{"compound": "amorphous Si3N4 with 4.3 NH2 and 4.3 NH per nm²", "system": "reaction N-H* + Si(nPr)Cl3 → N-Si(nPr)Cl2* + HCl (Si(nPr)Cl3 = trichloro(propyl)silane), 1.16 nm² cell, gas at 10 Pa", "method": "transition-state theory on HSE06-D3(BJ)//r2SCAN+rVV10", "remark": "r2SCAN+rVV10 missed its lab check on sticking probabilities; its edge-sharing tetrahedra may be unusually reactive; one patch of a glass that a learned potential made; the slab has a lower form", "Arrhenius activation energy of the reaction from the adsorbed state (250 °C) [eV]": 0.51, "log10 of the rate constant of the reaction from the adsorbed state in s⁻¹ (250 °C)": 5.6, "log10 of the reverse rate constant in s⁻¹ (250 °C)": 8.4, "log10 of the reaction probability per collision (250 °C)": -4.8}
{"compound": "amorphous SiO2 dried to 1.4 free OH per nm², with strained Si atoms exposed", "system": "reaction SiH3Cl → SiH3* + Cl*, in-plane cell area 1.45 nm², pressure of the gas 10 Pa", "method": "transition-state theory on HSE06-D3(BJ)//r2SCAN+rVV10", "remark": "r2SCAN+rVV10 missed its lab check on sticking probabilities; one patch of a glass that a learned potential made; the slab has a lower form", "Arrhenius activation energy of the reaction from the adsorbed state (250 °C) [eV]": 0.60, "log10 of the rate constant of the reaction from the adsorbed state in s⁻¹ (250 °C)": 6.1, "log10 of the reverse rate constant in s⁻¹ (250 °C)": -18.2, "log10 of the reaction probability per collision (250 °C)": -5.4}
{"compound": "pristine Ru(0001)", "system": "reaction Hf(NMe2)4 → C8H23HfN4* + H* (by C-H scission; Hf(NMe2)4 = tetrakis(dimethylamido)hafnium) at a full inhibitor layer of butanethiol (bound by BuSH → C4H9S* + ½ H2; 5.7 per nm²), in-plane cell area 1.57 nm², pressure of the gas 10 Pa", "method": "transition-state theory on rev-vdW-DF2//r2SCAN+rVV10", "remark": "not checked against measurements; a surface atom is drawn up, over an unknown barrier; from a constrained structure, not a true saddle; with estimated vibrations", "Arrhenius activation energy of the reaction from the adsorbed state (250 °C) [eV]": 5.07, "log10 of the rate constant of the reaction from the adsorbed state in s⁻¹ (250 °C)": -40.2, "log10 of the reaction probability per collision (250 °C)": -55.7}
{"compound": "a-Al2O3 with a surface OH coverage of 7.2 per nm²", "system": "reaction CH3O3S* + H2 → MeSO3H + H* at a full inhibitor layer of methanesulfonic acid (bound by MeSO3H + OH* → CH3SO3* + H2O; 3.6 per nm²), in-plane cell area 1.11 nm², pressure of the gas 10 Pa", "method": "transition-state theory on HSE06-D3(BJ)//r2SCAN+rVV10", "remark": "r2SCAN+rVV10 missed its lab check on layers' densities and losses; a lower path may exist; one patch of a glass that a learned potential made; the reference surface relaxed to a lower form; the slab has a lower form", "Arrhenius activation energy of the reaction from the adsorbed state (250 °C) [eV]": 2.15, "log10 of the rate constant of the reaction from the adsorbed state in s⁻¹ (250 °C)": -10.2, "log10 of the reverse rate constant in s⁻¹ (250 °C)": 7.1, "log10 of the reaction probability per collision (250 °C)": -24.3}